Calculated properties

With hybrid DFT (HSE06), we obtain for Ag_Zn in ZnO (zinc oxide) (charge state +1, S = 1, approximately Cs symmetry) a total spin population on the Ag atoms of 0.60 electrons, a total spin population on the O atoms of 1.36 electrons and a total spin population on the Zn atoms of 0.04 electrons.